First-principles data

* NbSbO5 (space group Cc): DFT-HSE06 net spin moment 0.00 μB/atom
* Cs8KYZr3Sb4As4 (space group C2): DFT-r2SCAN net spin moment 0.00 μB/atom
* TmZr3 (space group Pm-3m): DFT-r2SCAN (remark: 4f moments left out) net spin moment 0.00 μB/atom
* Sm6OsO12 (space group R-3): DFT-r2SCAN (remark: 4f moments left out; the magnetic order is undecided) net spin moment 0.11 μB/atom